With HSE06, we obtain for a C vacancy near the interface of SiO2 on the (1-100) face of 4H-SiC (2.0 Å into the 4H-SiC from interface 1, at a site bonded to 4 Si) (remark: one site in one model; a metastable level; this method missed its lab check) a (0/-1) charge transition level above the VBM of 4H-SiC of 2.90 eV, an E_C − ε(0/-1) of 4H-SiC of 0.24 eV, a thermodynamic charge-state transition energy (0/-1) measured from the valence band top of amorphous SiO2 of 5.05 eV, an E_C − E_t (0/-1, a-SiO2) of 2.43 eV, a (-1/-2) charge transition level above the VBM of 4H-SiC of 2.88 eV and an E_C − ε(-1/-2) of 4H-SiC of 0.25 eV.